First-principles data

Task: estimate the r²SCAN result for orthorhombic Mn$_{5}$Co (100) (No. 65).
Answer: WF 4.5 eV

Task: estimate the r²SCAN result for orthorhombic NaAg$_{3}$O$_{2}$ (No. 72).
Answer: mass per unit volume 6.61 g/cm^3, E$_{compound}$ − E$_{competing}$ phases -25 meV atom⁻¹ and cohesive energy (E$_{coh}$) 3.13 eV/atom